Computed values

ScMg2Bi (space group P4/mmm); r²SCAN; density of electronic states at εF 0.68 per eV per atom
LaMn2PN (space group Cmcm, no. 63); r²SCAN; density of electronic states at εF 0.42 per eV per atom
VMo4 (space group C2/m, no. 12); r²SCAN; density of electronic states at εF 0.50 per eV per atom
SrLaRh4 (space group F-43m, no. 216); r²SCAN; density of electronic states at εF 0.73 per eV per atom